Simulation summary

compound & symmetry & method & remark & result \\
\hline
Li4Y3VO8 & C2 & r2SCAN+U & - & Néel temperature T$_N$ 2.6 K; mean-field estimate of the ordering temperature 5.5 K; Curie–Weiss temperature -4.2 K \\
Tl2Hg3Te4 & C2/c & r2SCAN+rVV10 & - & hole effective mass at 5° from [10$\bar{1}$] 0.24 m0; hole effective mass along [101] 1.0 m0; b-axis hole effective mass 2.0 m0 \\
BaSr$_2$TiO$_5$ & Immm & DFT-r2SCAN & - & m$_e$*[100] 1.4 m0; electron effective mass along c 3.4 m0; electron m* (∥ b) 3.5 m0 \\
YNi$_6$Ga$_6$ & Immm & DFT-r2SCAN & metallic, and in good metals electrons carry most of the heat & bulk/shear modulus ratio 2.03; v$_l$ 5.51 km/s; shear sound velocity 3.00 km/s; Debye-averaged speed of sound 3.35 km/s; characteristic Debye temperature Θ 419 K; theoretical minimum κ$_L$ 1.1 W/mK \\
CoIn(BO3)2 & R-3 & r2SCAN+U shifted to the HSE06 gap & - & photon energy hν at the 1 per micron onset of direct absorption 4.37 eV; computed absorption onset relative to the band gap 0.03 eV; photon energy hν at the 10 per micron onset of direct absorption 4.59 eV; direct optical absorption coefficient α at λ = 589 nm 0.00 per μm; ideal PCE at 0.5 μm absorber thickness (direct transitions only) 0.0 % \\
ThCuAsO & P4/nmm & DFT-r2SCAN & - & ε″ (interband, 3 eV) 18; ε″ (interband, 5 eV) 8.8 \\
Ni$_3$Rh$_2$ & Immm & DFT-r2SCAN & - & m(Rh) 0.92 μ_B \\
MgNi$_6$Sn$_6$ & P6/mmm & DFT-r2SCAN & - & absorption cross section per particle volume (C$_{abs}$/V) for a small sphere immersed in water, 400 to 700 nm 13 μm²/μm³; absorption cross section per particle volume (C$_{abs}$/V) for a small sphere immersed in water, 700 to 1350 nm 5.2 μm²/μm³ \\
BiNiO$_3$ & R3 & r2SCAN+U & - & mean Bader basin volume V$_{Bader}$ of Bi 15.4 Å^3; mean Bader basin volume V$_{Bader}$ of Ni 9.0 Å^3; mean Bader basin volume V$_{Bader}$ of O 12.4 Å^3 \\
Ni4RhPt5 & P4/mmm & DFT-r2SCAN & - & rigidity modulus 106 GPa; Young modulus 277 GPa; Poisson's ratio (μ) 0.31; volumetric mass density 16.2 g/cc; bulk modulus 238 GPa; A$_U$ 0.48 \\
ordered Rb$_2$AuSb$_{0.5}$P$_{0.5}$ & Amm2 & r2SCAN+rVV10 & - & computed band gap E$_g$ 1.26 eV \\
LiAg2Cl6 & P21/c & r2SCAN+rVV10 & - & minimum silver–chlorine bond distance d$_{min}$ 2.37 Å; minimum lithium–chlorine bond distance d$_{min}$ 2.37 Å \\
Be$_4$H$_7$Cl & Pmn2$_1$ & DFT-r2SCAN & - & m$_e$*[100] 0.45 m0; electron m* (∥ b) 0.76 m0; electron effective mass along c 1.1 m0 \\
Zr$_4$NiBi$_2$ & I4/mcm & DFT-r2SCAN & - & ε″ (interband, 3 eV) 15; ε″ (interband, 5 eV) 12 \\
K$_2$Ca$_2$BiSb & P4mm & r2SCAN shifted to the HSE06 gap+SOC & - & computed absorption onset relative to the band gap 0.17 eV; photon energy hν at the 10 per micron onset of direct absorption 2.25 eV; direct optical absorption coefficient α at λ = 589 nm 6.6 per μm; ideal PCE at 0.5 μm absorber thickness (direct transitions only) 26.6 % \\
Cu$_6$FeO$_8$ & Fm$\bar{3}$m & r2SCAN+U & - & electric field gradient V$_{zz}$ at Cu -4.04 ×10²¹ V/m²; Cu-site field-gradient asymmetry parameter 0.33; absolute value of the nuclear quadrupole coupling constant of copper 21.5 MHz; highest Cu NQR frequency 10.9 MHz; electric field gradient V$_{zz}$ at Fe -2.08 ×10²¹ V/m²; Fe-site field-gradient asymmetry parameter 0.93 \\
CaMgZn2H8 & P-3 & DFT-HSE06 & - & computed band gap E$_g$ 4.48 eV \\
Ba2ScO3Br & P4/nmm & DFT-r2SCAN & - & bulk modulus 46.6 GPa \\
C14 VBe$_2$ & P6$_3$/mmc & DFT-r2SCAN & - & B$_0$ 155 GPa \\
RbNa$_6$Hg$_4$ & P$\bar{6}$m2 & DFT-r2SCAN & - & reflectivity (450 nm) 69 %; reflectivity (550 nm) 75 %; reflectivity (633 nm) 75 %; reflectivity (650 nm) 75 % \\
Sr$_2$MgPd$_3$Al$_4$ & P$\bar{4}$m2 & DFT-r2SCAN & - & product of resistivity and electron mean free path along the least favourable axis 23.0 ×10⁻¹⁶ Ω m² \\
C$_4$H$_8$Cl$_3$GaO & P2$_1$/m & r2SCAN+rVV10 & - & b-axis hole effective mass 6.2 m0; m$_h$* (5° from a) 7.0 m0; hole effective mass at 5° from the c* axis 17 m0 \\
Ni$_2$Pt$_7$ & P$\bar{3}$1m & DFT-r2SCAN & - & total DOS at the Fermi energy calculated with SOC 0.72 per eV per atom; cohesive energy E$_c$ including the spin-orbit interaction 5.10 eV/atom \\
YCrO$_3$ & C2/c & r2SCAN+U & - & hole effective mass at 11° from [10$\bar{1}$] 3.1 m0; b-axis hole effective mass 5.6 m0; hole effective mass at 12° from [101] 5.7 m0 \\